First-principles data

Calculations on an interstitial Cl atom in Ti5Si3 in P6_3/mcm (most stable site, Cl next to 6 Ti, Cl taken from HCl with release of H2) with r²SCAN+rVV10 on rescaled r²SCAN geometries (remark: not checked against measurements) yield a solution energy (without zero-point energy) of -1.01 eV and a solution energy (with zero-point energy from r2SCAN) of -1.00 eV.
Calculations on a single O atom adsorbed on Ta(100) with transition-state theory on PBEsol with r²SCAN+rVV10's prefactor (remark: the same calculation in r2SCAN+rVV10 missed its lab check on barriers) yield a rate per path of hopping in the easiest direction (25 °C) of 3.3e+06 s⁻¹, a rate per path of hopping in the easiest direction (100 °C) of 5.4e+07 s⁻¹, a rate per path of hopping in the easiest direction (250 °C) of 1.3e+09 s⁻¹ and a rate per path of hopping in the easiest direction (400 °C) of 7.1e+09 s⁻¹.
With rev-vdW-DF2, we obtain for a subsurface S interstitial in TiSi(210) (Si/Ti termination) (axes b < c < a, 1.0 S atoms/nm², most stable site 2.15 to 4.3 Å deep) (remark: metastable, as a structure with a displaced host atom lies over 1 eV lower) a height of S above the clean surface's top atoms of -4.00 Å, a distance from S to the nearest Ti of 2.24 Å, a distance from S to the nearest Si of 2.43 Å and a Bader charge of S of -1.41 e.
Calculations on an H atom (neighbours Zn at 1.62 Å (which has 3 O), Zn at 1.77 Å (4 O); nearest O at 2.56 and 2.58 Å) at an O vacancy with one H 2.6 Å away (charge -1; as H on metal; the missing O was bonded to 2 In and 2 Zn; the metals nearest to the vacant site are In at 1.6 Å, In at 2.0 Å, Zn at 2.2 Å, Zn at 2.3 Å and Ga at 3.4 Å) in low-density a-InGaZnO4 model with ρ = 5.24 g·cm⁻³ with HSE06 on r²SCAN geometries (remark: such values missed their lab check, which had only other elements; a learned potential made the glass; metals trap two of the electrons, and in HSE06 such forms are almost never as stable as charge +1) yield a quadrupole coupling C_Q of ²H of 0.048 MHz and a field-gradient asymmetry η of 0.68.